When rhombohedral Cu2La2Ni15 (R-3m, no. 166) is calculated with r2SCAN with spin–orbit coupling, the magnetocrystalline anisotropy constant is 1.61 MJ/m³, the magnetic anisotropy energy (MAE) is 0.16 meV per magnetic atom, the magnetocrystalline anisotropy field μ₀H_A is 12 T, the dimensionless magnetic hardness (κ) is 4.39 and the BH_max limit is 21 kJ/m³. We ran r2SCAN with spin–orbit coupling on tetragonal CoNi4Zn (P4/mmm, no. 123) and found that its magnetocrystalline anisotropy constant is -0.21 MJ/m³ and its magnetic anisotropy energy (MAE) is -0.028 meV per magnetic atom. We ran r2SCAN with spin–orbit coupling on monoclinic Co2Y4Zn3 (P2/m, no. 10) and found that its magnetocrystalline anisotropy constant is 0.093 MJ/m³ and its magnetic anisotropy energy (MAE) is 0.054 meV per magnetic atom. When orthorhombic IrMn3Ti4 (Pmmm, no. 47) is calculated with r2SCAN with spin–orbit coupling, the magnetocrystalline anisotropy constant is 0.18 MJ/m³ and the magnetic anisotropy energy (MAE) is 0.042 meV per magnetic atom. We ran r2SCAN with spin–orbit coupling on orthorhombic CrCuRhSe4 (Imma, no. 74) and found that its magnetocrystalline anisotropy constant is 0.14 MJ/m³, its magnetic anisotropy energy (MAE) is 0.12 meV per magnetic atom, its magnetocrystalline anisotropy field μ₀H_A is 1.7 T, its dimensionless magnetic hardness (κ) is 2.01 and its BH_max limit is 8 kJ/m³. When tetragonal AlCo2Nb2 (P4/mbm, no. 127) is calculated with r2SCAN with spin–orbit coupling, the magnetocrystalline anisotropy constant is 0.55 MJ/m³ and the magnetic anisotropy energy (MAE) is 0.12 meV per magnetic atom. When trigonal CrO8RbSe2 (P-3, no. 147) is calculated with r2SCAN with spin–orbit coupling, the magnetocrystalline anisotropy constant is 0.022 MJ/m³ and the magnetic anisotropy energy (MAE) is 0.025 meV per magnetic atom. When tetragonal AgNiPd4 (P4/mmm, no. 123) is calculated with r2SCAN with spin–orbit coupling, the magnetocrystalline anisotropy constant is -0.46 MJ/m³ and the magnetic anisotropy energy (MAE) is -0.25 meV per magnetic atom. When hexagonal Ca5MnPb3 (P6_3/mcm, no. 193) is calculated with r2SCAN with spin–orbit coupling, the magnetocrystalline anisotropy constant is 1.26 MJ/m³ and the magnetic anisotropy energy (MAE) is 2.1 meV per magnetic atom. When monoclinic Fe2InNi8 (C2/m, no. 12) is calculated with r2SCAN with spin–orbit coupling, the magnetocrystalline anisotropy constant is 0.22 MJ/m³, the magnetic anisotropy energy (MAE) is 0.017 meV per magnetic atom, the magnetocrystalline anisotropy field μ₀H_A is 0.56 T, the dimensionless magnetic hardness (κ) is 0.53 and the BH_max limit is 190 kJ/m³. When tetragonal FeMnTi4 (P4/mmm, no. 123) is calculated with r2SCAN with spin–orbit coupling, the magnetocrystalline anisotropy constant is -0.19 MJ/m³ and the magnetic anisotropy energy (MAE) is -0.034 meV per magnetic atom. When wolframite-type FeNbO4 is calculated with r2SCAN with spin–orbit coupling, the magnetocrystalline anisotropy constant is 0.13 MJ/m³ and the magnetic anisotropy energy (MAE) is 0.052 meV per magnetic atom. We ran r2SCAN with spin–orbit coupling on CoNi (C2/m) and found that its magnetocrystalline anisotropy constant is 1.12 MJ/m³, its magnetic anisotropy energy (MAE) is 0.074 meV per magnetic atom, its magnetocrystalline anisotropy field μ₀H_A is 2.0 T, its dimensionless magnetic hardness (κ) is 0.83 and its BH_max limit is 402 kJ/m³. Measurements on Co0.5Ni0.5 (alloy, Fm-3m) find a magnetic anisotropy constant of -0.0108 MJ/m³ (293 K, K1; composition in %). We ran r2SCAN with spin–orbit coupling on orthorhombic Fe13Ge3 (Amm2, no. 38) and found that its magnetocrystalline anisotropy constant is 0.25 MJ/m³, its magnetic anisotropy energy (MAE) is 0.024 meV per magnetic atom, its magnetocrystalline anisotropy field μ₀H_A is 0.31 T, its dimensionless magnetic hardness (κ) is 0.28 and its BH_max limit is 425 kJ/m³. When hexagonal Co3SiY2 (P6_3/mmc, no. 194) is calculated with r2SCAN with spin–orbit coupling, the magnetocrystalline anisotropy constant is -0.26 MJ/m³ and the magnetic anisotropy energy (MAE) is -0.051 meV per magnetic atom. When CrCoSi2 (P21) is calculated with r2SCAN with spin–orbit coupling, the magnetocrystalline anisotropy constant is 0.14 MJ/m³ and the magnetic anisotropy energy (MAE) is 0.040 meV per magnetic atom. We ran r2SCAN with spin–orbit coupling on CrGe2NaO6 pyroxene and found that its magnetocrystalline anisotropy constant is 0.035 MJ/m³ and its magnetic anisotropy energy (MAE) is 0.025 meV per magnetic atom. When tetragonal FeMnZn2 (P4mm, no. 99) is calculated with r2SCAN with spin–orbit coupling, the magnetocrystalline anisotropy constant is -0.98 MJ/m³ and the magnetic anisotropy energy (MAE) is -0.17 meV per magnetic atom. When tetragonal AsMn2Pt9 (P4/mmm, no. 123) is calculated with r2SCAN with spin–orbit coupling, the magnetocrystalline anisotropy constant is -0.20 MJ/m³ and the magnetic anisotropy energy (MAE) is -0.11 meV per magnetic atom. We ran r2SCAN with spin–orbit coupling on triclinic MgO5PV (P-1, no. 2) and found that its magnetocrystalline anisotropy constant is 0.096 MJ/m³, its magnetic anisotropy energy (MAE) is 0.053 meV per magnetic atom, its magnetocrystalline anisotropy field μ₀H_A is 0.92 T, its dimensionless magnetic hardness (κ) is 1.33 and its BH_max limit is 14 kJ/m³. When rhombohedral Mn3Mo3Si2 (R32, no. 155) is calculated with r2SCAN with spin–orbit coupling, the magnetocrystalline anisotropy constant is 0.17 MJ/m³ and the magnetic anisotropy energy (MAE) is 0.037 meV per magnetic atom. We ran r2SCAN with spin–orbit coupling on Ni2PtCu (I-4m2) and found that its magnetocrystalline anisotropy constant is 0.51 MJ/m³, its magnetic anisotropy energy (MAE) is 0.077 meV per magnetic atom, its magnetocrystalline anisotropy field μ₀H_A is 2.9 T, its dimensionless magnetic hardness (κ) is 1.82 and its BH_max limit is 38 kJ/m³. When rhombohedral Fe8GeMn4Si3 (R-3m, no. 166) is calculated with r2SCAN with spin–orbit coupling, the magnetocrystalline anisotropy constant is 0.89 MJ/m³ and the magnetic anisotropy energy (MAE) is 0.081 meV per magnetic atom. We ran r2SCAN with spin–orbit coupling on tetragonal As2BaCoRh (I-4m2, no. 119) and found that its magnetocrystalline anisotropy constant is 0.13 MJ/m³ and its magnetic anisotropy energy (MAE) is 0.083 meV per magnetic atom. When orthorhombic Cr2S4Sc (Imma, no. 74) is calculated with r2SCAN with spin–orbit coupling, the magnetocrystalline anisotropy constant is 0.071 MJ/m³, the magnetic anisotropy energy (MAE) is 0.029 meV per magnetic atom, the magnetocrystalline anisotropy field μ₀H_A is 0.28 T, the dimensionless magnetic hardness (κ) is 0.48 and the BH_max limit is 78 kJ/m³. When Fe2Pd9Ag (P4/mmm) is calculated with r2SCAN with spin–orbit coupling, the magnetocrystalline anisotropy constant is -0.43 MJ/m³ and the magnetic anisotropy energy (MAE) is -0.24 meV per magnetic atom. We ran r2SCAN with spin–orbit coupling on trigonal Br6Li2Mn (P-31m, no. 162) and found that its magnetocrystalline anisotropy constant is -0.26 MJ/m³ and its magnetic anisotropy energy (MAE) is -0.37 meV per magnetic atom. We ran r2SCAN with spin–orbit coupling on orthorhombic PdRhV (Cmcm, no. 63) and found that its magnetocrystalline anisotropy constant is 0.20 MJ/m³ and its magnetic anisotropy energy (MAE) is 0.053 meV per magnetic atom. We ran r2SCAN with spin–orbit coupling on monoclinic CFe2Si2Sr2 (C2/m, no. 12) and found that its magnetocrystalline anisotropy constant is 0.094 MJ/m³ and its magnetic anisotropy energy (MAE) is 0.039 meV per magnetic atom. We ran r2SCAN with spin–orbit coupling on orthorhombic AlB2CrFe (Amm2, no. 38) and found that its magnetocrystalline anisotropy constant is 0.050 MJ/m³, its magnetic anisotropy energy (MAE) is 0.014 meV per magnetic atom, its magnetocrystalline anisotropy field μ₀H_A is 0.50 T, its dimensionless magnetic hardness (κ) is 0.99 and its BH_max limit is 13 kJ/m³. We ran r2SCAN with spin–orbit coupling on monoclinic AuNi2Pd6 (C2/m, no. 12) and found that its magnetocrystalline anisotropy constant is 0.40 MJ/m³, its magnetic anisotropy energy (MAE) is 0.16 meV per magnetic atom, its magnetocrystalline anisotropy field μ₀H_A is 3.1 T, its dimensionless magnetic hardness (κ) is 2.19 and its BH_max limit is 21 kJ/m³. We ran r2SCAN with spin–orbit coupling on CrCo5Al6 (Cmmm) and found that its magnetocrystalline anisotropy constant is 0.14 MJ/m³, its magnetic anisotropy energy (MAE) is 0.031 meV per magnetic atom, its magnetocrystalline anisotropy field μ₀H_A is 1.1 T, its dimensionless magnetic hardness (κ) is 1.28 and its BH_max limit is 22 kJ/m³.